Computed values

- gaseous bis(trimethylsilyl)tellurium (Te(SiMe3)2), C atom (bonded to 3 H and Si; one of 6 alike), isolated molecule: r2SCAN on r2SCAN+rVV10 geometries Q_Bader of C (ground state) -0.67 e, atoms-in-molecules (AIM) charge on C with the core vacancy present and its charge counted -1.37 e, max–min spread in initial-state C 1s chemical shifts among like atoms 0.11 eV
- reaction NiCp(NO)* → Ni(Cp)* + NO* on Ni-terminated δ-Ni2Si(100) (axes b < a < c): rev-vdW-DF2 (remark: this method missed its lab check) E_a from the adsorbed reactant 0.61 eV, transition-state level on the energy profile, with the gas-phase reactant as zero -2.33 eV
- gaseous NbF2Cl3, name: trichlorodifluoroniobium: ωB97M-V//ωB97X-D3(BJ) (remark: not checked against measurements) IE_v 12.37 eV, first adiabatic ionization energy 10.67 eV, EA_vert 2.10 eV, EA (adiabatic) 3.23 eV, anion vertical detachment energy 3.65 eV
- gas-phase dissociative electron attachment e⁻ + BuPO3H2 → CH3CH2CH2CH2P(O)OH⁻ + OH, parent molecule: butylphosphonic acid: B2GP-PLYP-D3(BJ)//ωB97X-D3(BJ) (remark: not checked against measurements) 0 K thermochemical threshold energy 3.25 eV
- P42/nmc tetragonal ZrO₂ containing 3.12% gadolinium and 3.12% niobium on the metal sites, stress-free, one quasi-random Zr30GdNbO64 cell: DFT-r2SCAN (remark: not checked against measurements) average high-frequency dielectric constant ε_∞ 5.08
- w-GaN:Sc with Sc at 8.33% of cation sites, (0001) film at -2% biaxial strain, one quasi-random Ga44Sc4N48 cell, lowest unconstrained path found for polarization reversal in 48 formula units: HSE06 on r2SCAN+rVV10 geometries (remark: not checked against measurements) polarization reversal barrier 110.2 meV per formula unit
- bare Cu(111) vs. a-SiO₂ (4.1 OH/nm²), initial uptake of tetrakis(tert-butoxo)hafnium after the inhibitor butylphosphonic acid (100 Pa; a full layer wherever it stays), precursor at 10 Pa: transition-state theory on rev-vdW-DF2//r2SCAN+rVV10 (no better than guessing on published processes) (remark: this method missed its lab check on sticking probabilities; first steps on ideal surfaces, not a film's selectivity; one patch of a glass that a learned potential made; the slab has a lower form; this approach missed its lab check on selectivity; uptake on Cu(111) is rough; uptake on SiO2 is rough) lg of the substrate-to-substrate uptake rate ratio, Cu(111) divided by SiO₂, T = 150 °C -29.1, lg of the substrate-to-substrate uptake rate ratio, Cu(111) divided by SiO₂, T = 250 °C -23.0, lg of the substrate-to-substrate uptake rate ratio, Cu(111) divided by SiO₂, T = 350 °C -18.9
- niobium trialuminide (NbAl₃) (I4/mmm), O interstitial, most stable site, O next to 5 Al and 1 Nb, O taken from H2O with release of H2: PBEsol on rescaled r2SCAN geometries (remark: not checked against measurements) solution energy without ZPE correction 0.99 eV, solution energy E_sol with r²SCAN ZPE 0.75 eV
- amorphous SiO₂ structure of typical density obtained via bond-switching moves, one Ne atom, at one cell's lowest site, centred 3.11 Å from the nearest atom of the undisturbed glass, closest contact Ne to O 3.11 Å: r2SCAN+rVV10 (remark: not checked against measurements; the glass is a bond-switching model) gas insertion energy E_ins (w.r.t. the free gas, negative for binding) -0.13 eV, solution-energy zero-point correction ΔE_ZPE 0.01 eV
- rock-salt mercuric telluride (Fm3̄m), r2SCAN structure: r2SCAN + Boltzmann transport with a constant mean free path (remark: not checked against measurements; without dispersion, so weakly bound layers or chains may lie too far apart; the lattice has imaginary phonons at 295 K in one or more functionals) orbital MR (B ⊥ I, Bλ = 100 T nm, three-axis average) 1.1 %, orbital MR (B ⊥ I, Bλ = 1000 T nm, three-axis average) 46 %, longitudinal orbital magnetoresistance Δρ/ρ at Bℓ = 100 T nm, averaged over three axes 0.36 %, longitudinal orbital magnetoresistance Δρ/ρ at Bℓ = 1000 T nm, averaged over three axes 6.0 %
- substitutional Cl at the O site in low-density amorphous InGaZnO₄ (ρ = 5.53 g/cm³), at an O site originally bonded to Ga at 1.87 Å, In at 2.11 Å, In at 2.24 Å, In at 2.42 Å, Fermi level at the conduction band minimum, against ½Cl2 and ½O2: HSE06 (relaxed in HSE06) (remark: a learned potential made the glass; not checked against measurements; one site in one model; includes a lasting rearrangement of the glass) energy of formation for charge state +1 2.58 eV
- TaN (P-6m2), free-standing 0.61 nm diameter [2-1-10] nanowire, 8 atoms per repeat, as Ta4N4, 300 K, current along the wire: DFT-r2SCAN (remark: not checked against measurements; magnetic here, unlike the bulk, perhaps spuriously) ballistic conductance G with a rigid -0.2 eV shift of the Fermi level 1.78 G₀, ballistic conductance G with a rigid -0.1 eV shift of the Fermi level 2.92 G₀, ballistic conductance G with a rigid +0.1 eV shift of the Fermi level 2.97 G₀, ballistic conductance G with a rigid +0.2 eV shift of the Fermi level 2.42 G₀
- wet-etch reaction in which liquid water breaks the Si-Si bond of silicon modeled as a SiH(SiH₃)(OH)-SiH₃ cluster, 3 further explicit waters, in pure water, an alternative to the lowest path found, direct path with no adduct: ωB97M-V/C-PCM//B3LYP-D4 (remark: this method missed its lab check) maximum Gibbs energy rise from the reactants or any minimum to a later transition state at 25 °C 114.5 kJ/mol
- V_O containing one H in amorphous In_5Ga_1Zn_3O_x, mean over sites, Fermi level at the conduction band minimum, against ½O2 and ½H2: DFT-HSE06 (remark: a learned potential made the glass; not checked against measurements) energy of formation for charge state +1 2.86 eV
- non-crystalline Zn₂SiO₄, reaction Si-O + HF → Si-F + H-O of one molecule with one Si-O bond, at one 1.6 Å bond picked for a low transition state, with the attacked Si bonded to 4 O, and the leaving O to 1 Si and 1 Zn at an angle of 109° to the bond: r2SCAN+rVV10 (remark: a learned potential made the glass; other bonds change too; the molecule is no longer intact at the start) zero-point energy correction to the pre-reaction complex energy (relative to the free gas and the empty glass) 0.08 eV
- interstitial O₂ in amorphous Ga-Zn-O (Ga:Zn = 1:2), at a site beside a void where it rests at charge 0 as a triplet O2 molecule, with O bonded to no metal, and O bonded to no metal, Fermi level at the conduction band minimum, against O2 gas: DFT-HSE06 (remark: a learned potential made the glass; not checked against measurements, and a related check on crystals missed; without dispersion; one site in one model; includes a lasting rearrangement of the glass) energy of formation for charge state -2 -1.15 eV